DFT results

PBEsol gives BaCo2Si [Pmmn] a formation energy of -0.26 eV per atom. PBEsol gives Hf2WPt [P4/mmm] a mean atomic volume of 17.7 Å³/atom. rMS-RPBEl predicts that CuCo2Ti3 [P4/mmm, no. 123] (+0.75% shear strain between [001] and [100]) has an average DOS within approximately ±0.2 eV of the Fermi level of 1.183 states/eV per atom. PBEsol predicts that ZnCrF6 [R-3] has a mean atomic volume of 12.0 Å³/atom.